The band of the bend of SiH bonded to three Si (4 modes per cell) at the reacting site before the step Cl* + H* → HCl(g) (at two bonded surface atoms (Ge-Cl and Ge-H)) on otherwise H-covered Si(110) (1.3 nm² cell) was studied in rev-vdW-DF2, where its intensity-weighted centroid of the harmonic frequencies equals 601 1/cm.
Within DFT (PBEsol), the band of the bend of OH bonded to Hf and Si (one mode per cell) at the reacting site after the step O-H* + HfBr4 → O-HfBr3* + HBr on hydroxylated (101) face of α-cristobalite SiO₂ with 4.9 OH nm⁻² present as single silanols (1.6 nm² cell) (remark: such values missed their lab check in r2SCAN+rVV10; the product may have lower forms) is found to have a harmonic vibrational wavenumber ν̃ of 1161 1/cm.